Task: estimate the rVV10 result for Zr3SeS5 (space group R3) (-1% biaxial strain in the (0001) plane).
Answer: V/N 23.3 Å³ per atom

Task: estimate the PBEsol result for hexagonal Zr4InGeN2 (space group P-6m2) (remark: without LO-TO splitting).
Answer: highest phonon wavenumber at q = 0 (without LO–TO splitting) 532 cm-1

Q: What does HSE06 give for orthorhombic Zr3VC4 (space group Cmmm)?
A: The frequency of the lowest Γ-point optical mode (negative values denote imaginary frequencies) is 63.05 cm-1.

Task: estimate the PET-OMat-S (machine-learned potential) result for tetragonal Ba2MgS2Br2 (space group I4/mmm).
Answer: formation energy -2.00 eV/atom